First-principles data

| Compound | Symmetry | Case | Functional | Remark | Substitution energy E_sub [eV] |
|---|---|---|---|---|---|
| La3Zn8In3 | C2/m | Cd substituting for In (8-fold site), 1 in 6 | r2SCAN | - | 0.24 |
| rock-salt TiC | Fm-3m | point defect Cl_C, 1/27 substitution | optB88-vdW | doubtful: it includes the strain energy of another functional's geometry | 0.37 |
| rhombohedral AlNiPtLa | R3m | point defect Fe_Al, 1/8 substitution | SevenNet-0 (machine-learned potential) | - | 1.79 |
| Ru2CoNi2Al5 | P4/mmm | Ir substituting for Ru, 1 in 8 | PBEsol | doubtful | -0.76 |
| rhombohedral AgNa2SbBr6 | R3 | point defect Te_Br (site 1 of 2), 1/24 substitution | LDA | doubtful: it includes the strain energy of another functional's geometry | 2.45 |
| φ-In2Ag | - | point defect Lu_In, 1/16 substitution | LDA | doubtful: it includes the strain energy of another functional's geometry | -0.94 |
| tetragonal Ni2TiHfGe4 | P4mm | vanadium-on-Hf substitution, 1/4 substitution | PBEsol | - | 1.41 |
| MgGeAs2 | I-42d | Ru substituting for Ge, 1 in 8 | PBEsol | - | 1.35 |
| Sr3MnN3 | Cmcm | Zn substituting for Mn, 1 in 4 | HSE06 | doubtful: it includes the strain energy of another functional's geometry | 1.31 |
| tetragonal ordered AlP0.25As0.75 | I-42m | point defect Sb_P, 1/5 substitution | MACE-MPA-0+D3(BJ) (machine-learned potential) | - | 1.21 |
| Ca6S5 | C2/m | Cl substituting for S (site 3 of 3), 1 in 15 | LDA | doubtful: it includes the strain energy of another functional's geometry | 0.48 |
| orthorhombic Al6Mn | - | point defect Au_Al (site 1 of 3), 1/24 substitution | r2SCAN+rVV10 | - | 0.03 |